{"formula": "Rh7Pt5", "sg": "C2/m, #12", "xc": "r2SCAN meta-GGA", "number of 4d electrons per rhodium atom in filled states": 8.2, "rhodium 4d band centre (filled states only, Fermi level at zero) [eV]": -2.95, "number of 5d electrons per platinum atom in filled states": 8.8, "platinum 5d band centre (filled states only, Fermi level at zero) [eV]": -3.90}
{"formula": "Ag2GaBi", "sg": "R-3m, #166", "xc": "r2SCAN meta-GGA", "number of 6s electrons per bismuth atom in filled states": 1.9, "bismuth 6s band centre (filled states only, Fermi level at zero) [eV]": -10.81, "number of 6p electrons per bismuth atom in filled states": 3.3, "bismuth 6p band centre (filled states only, Fermi level at zero) [eV]": -2.83}
{"formula": "Y2Ni3RuGa4", "sg": "P-4m2, #115", "xc": "r2SCAN meta-GGA", "number of 4d electrons per yttrium atom in filled states": 2.0, "yttrium 4d band centre (filled states only, Fermi level at zero) [eV]": -2.61, "number of 3d electrons per nickel atom in filled states": 8.9, "nickel 3d band centre (filled states only, Fermi level at zero) [eV]": -1.90, "number of 4d electrons per ruthenium atom in filled states": 7.5, "ruthenium 4d band centre (filled states only, Fermi level at zero) [eV]": -2.08}
{"formula": "Rb3Li3Sb2", "sg": "R-3m, #166", "xc": "r²SCAN+rVV10", "number of 4p electrons per rubidium atom in filled states": 6.0, "occupied Rb 4p band center relative to the valence band maximum [eV]": -11.60, "number of 5s electrons per antimony atom in filled states": 1.7, "occupied Sb 5s band center relative to the valence band maximum [eV]": -7.38, "number of 5p electrons per antimony atom in filled states": 4.7, "occupied Sb 5p band center relative to the valence band maximum [eV]": -0.43}
{"formula": "In (indium)", "sg": "Cmce, #64", "xc": "r2SCAN meta-GGA", "number of 5s electrons per indium atom in filled states": 1.1, "indium 5s band centre (filled states only, Fermi level at zero) [eV]": -5.36, "number of 5p electrons per indium atom in filled states": 1.9, "indium 5p band centre (filled states only, Fermi level at zero) [eV]": -3.09}
{"formula": "GeBr2F10", "sg": "P21/c", "xc": "r²SCAN+rVV10", "number of 2p electrons per fluorine atom in filled states": 5.4, "occupied F 2p band center relative to the valence band maximum [eV]": -3.12}
{"formula": "Ac3CoO6", "sg": "Cmc21, #36", "xc": "r²SCAN+U", "number of 3d electrons per cobalt atom in filled states": 6.8, "occupied Co 3d band center relative to the valence band maximum [eV]": -4.27, "number of 6d electrons per actinium atom in filled states": 1.1, "occupied Ac 6d band center relative to the valence band maximum [eV]": -2.27, "number of 5f electrons per actinium atom in filled states": 0.4, "occupied Ac 5f band center relative to the valence band maximum [eV]": -1.71}
{"formula": "MnCo5Ga4", "sg": "P4/mmm, #123", "xc": "r2SCAN meta-GGA", "number of 3d electrons per manganese atom in filled states": 5.7, "manganese 3d band centre (filled states only, Fermi level at zero) [eV]": -2.12, "number of 3d electrons per cobalt atom in filled states": 8.0, "cobalt 3d band centre (filled states only, Fermi level at zero) [eV]": -1.74, "number of 4s electrons per gallium atom in filled states": 1.1, "gallium 4s band centre (filled states only, Fermi level at zero) [eV]": -7.63}